surface reaction CH3C(C)C(CH)CH2(ads) + O(ads) → CH3C(C)C(C)CH2(ads) + OH(ads) on Ru(10-15) | rev-vdW-DF2 (remark: not checked against measurements) | reaction energy E_rxn, non-interacting separate adsorbates: -0.43 eV